Formula; Space group; System; Method; Result
Mo3Al; Pm-3n; Cd on Al's site; DFT-r2SCAN; "Bader charge of Cd -0.40 e; magnetic moment of Cd 0 μB; relaxation volume 4.6 Å³; shortest Cd-Mo distance 2.81 Å"
gallium nitride (GaN); -; pair made of a substitutional cadmium impurity at the gallium site and a substitutional silicon impurity at the gallium site (Cd_Ga–Si_Ga), charge 0, atom: Cd with 4 N at 2.17 to 2.23 Å, part of the defect; DFT-r2SCAN; Bader charge of Cd (ground state) 0.99 e